First-principles data

Crystal & Case & Theory & Remark & Core-level F 1s binding energy (from the vacuum level of the adsorbate-free surface, calibrated to one measured line) [eV] \\
\hline
dried amorphous SiO2, with strained, exposed Si and 1.4 free OH per nm² & F atom (bonded to Si of the surface; level with the adsorbate-free surface's top heavy atom) of reacted F2 (split into 2 × F (on Si)), coverage 0.69 per nm² & HSE06 ΔSCF on r²SCAN+rVV10 geometries & its lab check passed, but had no case like this; one small patch, and a learned potential made the glass; the surface is metastable, as it has a lower form; other products may be lower & 692.26 \\